crystal & case & functional & remark & result \\
\hline
a parallel bilayer of WSe2 sliding from AbA BcB to AbA CaC stacking & at -4% biaxial strain, sites lettered from the bottom, anions in capitals & r2SCAN+rVV10 & not checked against measurements & lattice constant (fixed at the lone layer's with this strain) 3.171 Å; change in the electrostatic potential step (vacuum above minus below) 68.2 mV; switchable 2D polarization (half the magnitude of the change in the vertical dipole per area) 0.302 pC/m; interlayer binding energy 22.42 meV/Å²; sliding barrier 11.86 meV per unit cell; sliding barrier per area 1.362 meV/Å² \\
4-layer stack of InSe in AbbA BccB CaaC BccB stacking & stacking written from the bottom layer up, anion sites capitalized & rev-vdW-DF2 & not checked against measurements & lattice constant (fixed at the lone layer's) 4.035 Å; interlayer binding energy (per interface) 15.87 meV/Å²; electrostatic potential step (vacuum above minus below) -6.5 mV; out-of-plane 2D polarization (positive upward) -0.058 pC/m \\
a 4-layer stack of BN in Ab Bc Ca Ab stacking & sites lettered from the bottom, anions in capitals & r2SCAN+rVV10 & - & lattice constant (fixed at the lone layer's) 2.498 Å; electrostatic potential step (vacuum above minus below) 362.4 mV; out-of-plane 2D polarization (positive upward) 3.209 pC/m \\
monolayer SnS$_{2}$ sliding on monolayer ZrS$_{2}$ from the antiparallel AbC AcB to the antiparallel AbC BaC configuration & stacking notation starts at the bottom, capitals mark anions, common in-plane lattice imposed on the layers & rev-vdW-DF2 & not checked against measurements & lattice constant 3.667 Å; change in the electrostatic potential step (vacuum above minus below) -80.7 mV; switchable 2D polarization (half the magnitude of the change in the vertical dipole per area) 0.357 pC/m \\
CuInP$_{2}$S$_{6}$ monolayer (CuInP$_{2}$S$_{6}$-type) & biaxial strain ε = +1%, optimized from a polar starting geometry, P↑ & r2SCAN & not checked against measurements & lattice constant 6.175 Å; thickness between its outer atomic planes 3.35 Å; out-of-plane 2D polarization (positive upward) 4.500 pC/m; electrostatic potential step (vacuum above minus below) 0.508 V; mean in-plane 2D stress (positive if tensile) 0.89 N/m \\
Ga$_{2}$S$_{3}$ analogue of monolayer α-In$_{2}$Se$_{3}$ & biaxial strain of +1%, optimized from a polar starting geometry, lower metal four-coordinate and upper metal six-coordinate & PBEsol & not checked against measurements & lattice constant 3.623 Å; thickness between its outer atomic planes 5.87 Å; height of the middle anion above the metals' mean 0.340 Å; out-of-plane 2D polarization (positive upward) -12.86 pC/m; electrostatic potential step (vacuum above minus below) -1.453 V; mean in-plane 2D stress (positive if tensile) 1.42 N/m \\
bilayer of α-In2Se3 (fourfold side up) on α-In2Se3 (fourfold side down) sliding from AbBcA BcAaB to AbBcA CaBbC stacking & stacking written from the bottom layer up, anion sites capitalized & r2SCAN+rVV10 & not checked against measurements & lattice constant (fixed at the lone layer's) 4.028 Å; magnitude of the electrostatic potential step across a lone α-In2Se3 layer on this lattice 1.364 V; interlayer binding energy (in AbBcA BcAaB stacking) 16.29 meV/Å²; peak interlayer shear stress (out of AbBcA BcAaB stacking) 354 MPa \\
stack of MoS2, MoS2 and WS2 (bottom to top) in AbA BaB CbC stacking & stacking notation starts at the bottom, capitals mark anions, common in-plane lattice imposed on the layers & optB86b-vdW & not checked against measurements & lattice constant 3.164 Å; interlayer binding energy (per interface) 25.24 meV/Å²; electrostatic potential step (vacuum above minus below) 93.2 mV; out-of-plane 2D polarization (positive upward) 0.825 pC/m \\
4-layer stack of GaSe in AbbA BccB CaaC AbbA stacking & stacking written from the bottom layer up, anion sites capitalized & LDA & not checked against measurements & lattice constant (fixed at the lone layer's) 3.706 Å; electrostatic potential step (vacuum above minus below) -91.0 mV; out-of-plane 2D polarization (positive upward) -0.806 pC/m \\
5-layer stack of WS2 in AbA CaC AcA CaC AcA stacking & stacking written from the bottom layer up, anion sites capitalized & r2SCAN+rVV10 & - & lattice constant (fixed at the lone layer's) 3.173 Å \\
AbA-CaC-AbA-stacked MoSe$_{2}$/WSe$_{2}$/WSe$_{2}$ heterotrilayer (bottom layer first) & stacking notation starts at the bottom, capitals mark anions, common in-plane lattice imposed on the layers & LDA & not checked against measurements & lattice constant 3.250 Å; electrostatic potential step (vacuum above minus below) 47.5 mV; out-of-plane 2D polarization (positive upward) 0.421 pC/m \\
3-layer stack of H-MoTe2 in AbA BcB CaC stacking & stacking written from the bottom layer up, anion sites capitalized & rev-vdW-DF2 & not checked against measurements & lattice constant (fixed at the lone layer's) 3.523 Å; interlayer binding energy (per interface) 22.73 meV/Å²; electrostatic potential step (vacuum above minus below) -117.1 mV; out-of-plane 2D polarization (positive upward) -1.037 pC/m \\
4L MoSe$_{2}$ (AbA/CaC/AbA/BaB) & stacking written from the bottom layer up, anion sites capitalized & LDA & not checked against measurements & lattice constant (fixed at the lone layer's) 3.244 Å; electrostatic potential step (vacuum above minus below) 0.5 mV; out-of-plane 2D polarization (positive upward) 0.004 pC/m \\
antiparallel BL HfSe$_{2}$ in the AbC AcB → AbC BaC sliding transition & ε$_{xx}$ = ε$_{yy}$ = -2%, atomic planes listed from the bottom, A/B/C for anions and a/b/c for cations & LDA & not checked against measurements & lattice constant (fixed at the lone layer's with this strain) 3.601 Å; 2D elastic constant C11 of one layer 64.4 N/m; 2D elastic constant C12 of one layer 3.7 N/m \\
a 5-layer stack of MoS2 in AbA BcB CbC BcB AbA stacking & sites lettered from the bottom, anions in capitals & r2SCAN+rVV10 & - & lattice constant (fixed at the lone layer's) 3.171 Å \\
antiparallel bilayer of H-WTe2 on H-MoTe2 sliding from AbA BaB to AbA CbC stacking & stacking notation starts at the bottom, capitals mark anions, common in-plane lattice imposed on the layers & optB86b-vdW & not checked against measurements & lattice constant 3.523 Å; change in the electrostatic potential step (vacuum above minus below) -2.6 mV; switchable 2D polarization (half the magnitude of the change in the vertical dipole per area) 0.012 pC/m \\
parallel bilayer of ZrSe2 sliding from AbC AbC to AbC BcA stacking & stacking written from the bottom layer up, anion sites capitalized & optB86b-vdW & not checked against measurements & lattice constant (fixed at the lone layer's) 3.763 Å \\
bilayer of WSSe (S-W-Se from the bottom) sliding from AbA BaB to AbA CbC stacking & stacking written from the bottom layer up, anion sites capitalized & rev-vdW-DF2 & not checked against measurements & lattice constant (fixed at the lone layer's) 3.234 Å; change in the electrostatic potential step (vacuum above minus below) -15.3 mV; switchable 2D polarization (half the magnitude of the change in the vertical dipole per area) 0.068 pC/m \\
parallel bilayer of GaS on H-MoTe2 sliding from AbA BccB to AbA CaaC stacking & stacking notation starts at the bottom, capitals mark anions, common in-plane lattice imposed on the layers & r2SCAN+rVV10 & not checked against measurements & lattice constant 3.557 Å; biaxial strain of the H-MoTe2 layer 0.59 %; biaxial strain of the GaS layer -0.54 %; change in the electrostatic potential step (vacuum above minus below) 52.3 mV; switchable 2D polarization (half the magnitude of the change in the vertical dipole per area) 0.231 pC/m; interlayer binding energy (in AbA BccB stacking) 17.89 meV/Å² \\
an antiparallel bilayer of SnSe2 sliding from AbC AcB to AbC BaC stacking & at +4% biaxial strain, sites lettered from the bottom, anions in capitals & optB86b-vdW & not checked against measurements & lattice constant (fixed at the lone layer's with this strain) 3.984 Å; change in the electrostatic potential step (vacuum above minus below) -86.8 mV; switchable 2D polarization (half the magnitude of the change in the vertical dipole per area) 0.384 pC/m; 2D elastic constant C11 of one layer 44.1 N/m; 2D elastic constant C12 of one layer 8.5 N/m \\
antiparallel bilayer of WSi2N4 on MoSi2N4 sliding from AbBcBbA BaAcAaB to AbBcBbA CbBaBbC stacking & stacking notation starts at the bottom, capitals mark anions, common in-plane lattice imposed on the layers & r2SCAN+rVV10 & not checked against measurements & lattice constant 2.893 Å; biaxial strain of the MoSi2N4 layer 0.07 %; biaxial strain of the WSi2N4 layer -0.07 %; change in the electrostatic potential step (vacuum above minus below) 0.0 mV; switchable 2D polarization (half the magnitude of the change in the vertical dipole per area) 0.000 pC/m; interlayer binding energy (in AbBcBbA BaAcAaB stacking) 29.50 meV/Å² \\
a parallel bilayer of HfS2 on ZrS2 sliding from AbC AbC to AbC BcA stacking & sites lettered from the bottom, anions in capitals, strained to a common lattice & optB86b-vdW & not checked against measurements & lattice constant 3.633 Å; change in the electrostatic potential step (vacuum above minus below) -18.5 mV; switchable 2D polarization (half the magnitude of the change in the vertical dipole per area) 0.082 pC/m \\
antiparallel bilayer of SnS2 on GaS sliding from AbbA BaC to AbbA CbA stacking & stacking notation starts at the bottom, capitals mark anions, common in-plane lattice imposed on the layers & r2SCAN+rVV10 & not checked against measurements & lattice constant 3.612 Å; biaxial strain of the GaS layer 1.01 %; biaxial strain of the SnS2 layer -1.17 %; change in the electrostatic potential step (vacuum above minus below) 12.5 mV; switchable 2D polarization (half the magnitude of the change in the vertical dipole per area) 0.055 pC/m; interlayer binding energy (in AbbA BaC stacking) 15.42 meV/Å² \\
parallel bilayer of boron phosphide on WS2 sliding from AbA Bc to AbA Ca stacking & stacking notation starts at the bottom, capitals mark anions, common in-plane lattice imposed on the layers & r2SCAN+rVV10 & not checked against measurements & lattice constant 3.186 Å; biaxial strain of the WS2 layer 0.40 %; biaxial strain of the boron phosphide layer -0.40 %; interlayer binding energy (in AbA Bc stacking) 20.07 meV/Å² \\
an α-In2Se3-type monolayer of Ga2Se3 & at +1% biaxial strain, relaxed from a polar start, fourfold metal below and sixfold above & r2SCAN & not checked against measurements; another form is lower than the polar one & lattice constant 3.831 Å; thickness between its outer atomic planes 6.25 Å; height of the middle anion above the metals' mean 0.366 Å; out-of-plane 2D polarization (positive upward) -10.92 pC/m; electrostatic potential step (vacuum above minus below) -1.233 V; mean in-plane 2D stress (positive if tensile) 1.29 N/m \\
stack of α-In2Se3-type In2S3 (fourfold side up), α-In2Se3-type In2S3 (fourfold side down) and α-In2Se3-type In2S3 (fourfold side up) (bottom to top) in AcBbA BcCaB CbAaC stacking & stacking written from the bottom layer up, anion sites capitalized & LDA & not checked against measurements & lattice constant (fixed at the lone layer's) 3.824 Å; electrostatic potential step (vacuum above minus below) 1561.7 mV; out-of-plane 2D polarization (positive upward) 13.828 pC/m \\
antiparallel bilayer of MgCl2 on H-MoTe2 sliding from AbA BaC to AbA CbA stacking & stacking notation starts at the bottom, capitals mark anions, common in-plane lattice imposed on the layers & LDA & not checked against measurements & lattice constant 3.495 Å; change in the electrostatic potential step (vacuum above minus below) 14.6 mV; switchable 2D polarization (half the magnitude of the change in the vertical dipole per area) 0.065 pC/m; sliding barrier (out of AbA BaC stacking) 14.04 meV per unit cell; sliding barrier per area (out of AbA BaC stacking) 1.327 meV/Å²; sliding barrier (out of AbA CbA stacking) 4.59 meV per unit cell \\